Calculated properties

r2SCAN on HSE06 geometries run on InGaZnO4 (P2/m), N on O's site next to N on O's site, Ga and Zn ordered in rows, charge +3, spin 1/2, on the O site with 2 Ga and 2 Zn at a mean 1.99 Å and the O site with 1 Ga and 3 In at a mean 2.15 Å, about Cs symmetry finished: spin population summed over all Ga atoms = 0.05 electrons, spin population summed over all In atoms = 0.04 electrons, spin population summed over all N atoms = 0.77 electrons, spin population summed over all O atoms = 0.11 electrons, spin population summed over all Zn atoms = 0.04 electrons